1. ordered YMg1.5Zn2.5 in Amm2: PET-MAD-S 1.6 (machine-learned potential) cell volume per atom 20 Å^3/atom
2. Sm3Fe4Si4 in Immm: DFT (PBE) cell volume per atom 17 Å^3/atom